Calculated properties

A C atom (in C2HF3O2; bonded to 2 O and C, and to C of the surface) of reacted CF3COOH (turned into C3H4F3O2 (with CH3 from the slab, on Si)) on OSiMe3- and OH-terminated amorphous SiO2 (2.1 and 2.1 per nm², respectively) (surface concentration Γ = 0.69 nm⁻²) was studied in PBEsol ΔSCF on r2SCAN+rVV10 geometries (remark: not checked against measurements; one small patch, and a learned potential made the glass; the surface is metastable, as it has a lower form; other products may be lower), where its C 1s binding energy minus that of C bonded to 2 O and C in gaseous CF3COOH equals -2.85 eV.